Task: estimate the HSE06 result for MgAl2O4 in Cmcm.
Answer: calculated electronic band gap 7.1 eV

Task: estimate the r2SCAN+D4 result for Nd3NSe3 in Pnma.
Answer: K_0 59 GPa

Task: estimate the r2SCAN result for ZrRh2Cu (111) in P4/mmm.
Answer: surface energy σ 2.1 J m⁻²

Q: What does r2SCAN+rVV10 give for Cu2MgSiTe4 in I-42m?
A: The largest principal effective mass of holes is 0.55 m0, the energy separation between the highest and second-highest valence bands at the VBM k-point is 0.00 eV, the smallest energy separation to the next band among states near the valence band maximum is 0.00 eV and the absolute VBM offset between spin channels is 0.00 eV.

Q: What does r2SCAN give for CaZr2N3 (102) in Pnma?
A: The work function is 1.9 eV.

Task: estimate the r2SCAN result for Nb5Mo5Si6 in Cm.
Answer: ΔE_f -0.5 eV atom⁻¹

Q: What does r2SCAN give for Sm2C2Te (111) in C2/m?
A: The surface energy σ is 0.6 J m⁻².

Task: estimate the r2SCAN result for Mg3BeTe4 in P-43m.
Answer: theoretical density 4.00 g/cc, formation energy ΔE_cp relative to the most competing phases 42 meV atom⁻¹ and cohesive energy E_c 3.12 eV atom⁻¹